We ran r2SCAN+U+rVV10 on NiSn$_{2}$F$_{6}$ in P$\bar{3}$ and found that its computed E$_{g}$ (direct) is 3.71 eV and its computed band gap with SOC is 3.70 eV.
We ran DFT (r2SCAN) on Sc$_{2}$VRu$_{5}$B$_{2}$ in P4/mbm and found that its D(E$_{F}$) is 0.64 per eV per atom.